Simulation summary

Formula  Space group  Case  Method  Remark  Result  observed
rhombohedral Mn2Cr3FeO8  R-3m  -  DFT (r2SCAN)  -  total magnetic moment per atom 0.28 Bohr magnetons per atom  MnFe0.5Cr1.5O4 (alloy, spinel, Fd-3m): saturation moment per atom 0.114 μB
tetragonal LiInO2  P4/mmm  under an applied pressure of 20 GPa  vdW-DF2  without LO-TO splitting  maximum zone-center phonon frequency (no LO-TO splitting) 715 1/cm  -